First-principles data

crystal, case, method, remark, result
a regular Ge-Ge bond with added NH near the interface of nitrided GeO2 on Ge(001), 1.1 Å into the Ge from interface 2, r2SCAN meta-GGA, one site in one model; a lower structure may be missing; the defect moves or rebonds away from this site; not checked against measurements, "BE relative to a free NH radical (positive = bound), charge state 0 initial and final 3.59 eV; NH removal energy to a free NH radical with EF at the germanium valence-band maximum 3.59 eV; energy to remove the bound NH as a free radical, with EF at mid-gap of Ge 3.59 eV; Eb relative to an isolated NH radical (positive if bound), EF at the conduction-band minimum of Ge 3.59 eV"
single oxygen vacancy with an added NH unit near the amorphous La2O3/amorphous SiO2 heterointerface, "1.8 Å deep in a-La2O3, measured from interface 1", r2SCAN meta-GGA, one site in one model; a lower electronic state wasn't relaxed; not checked against measurements, "BE relative to a free NH radical (positive = bound), charge state 0 initial and final 6.64 eV"
O vacancy with added NH near the interface of SiO2 on the polar faces of 4H-SiC, "0.9 Å from interface 1 on the amorphous SiO2 side, Si-face (0001) 4H-SiC/SiO2 interface", r2SCAN meta-GGA, one site in one model; not checked against measurements, "BE relative to a free NH radical (positive = bound), charge state 0 initial and final 6.16 eV; binding energy (positive if bound) relative to a free NH radical (Fermi level at the VBM of 4H-SiC) 6.16 eV; binding energy (positive if bound) relative to a free NH radical (Fermi level at mid-gap of 4H-SiC) 6.16 eV; binding energy (positive if bound) relative to a free NH radical (Fermi level at the CBM of 4H-SiC) 6.16 eV"
"oxygen vacancy complexed with NH in the vicinity of the SiO2/InGaZnO4 interface (both amorphous, model 2)", "5.7 Å deep in a-SiO2, measured from interface 2", HSE06 hybrid DFT, one site in one model; a lower state of another sort isn't counted; not checked against measurements, binding energy relative to an isolated NH radical (positive if bound) with the Fermi level at the valence band maximum of amorphous InGaZnO4 1.87 eV; energy released on attaching a gas-phase NH radical with EF midway between the VBM and CBM of amorphous InGaZnO4 4.50 eV